First-principles data

tetragonal Bi2O2ClBr (P4mm, no. 99) by vdW-DF-cx -> calculated band gap 2.32 eV
D03 Mg3Y, neutral V(Y) center, 32-site supercell by HSE06 -> density of states within about 0.4 eV of the Fermi level 0.392 states/eV per atom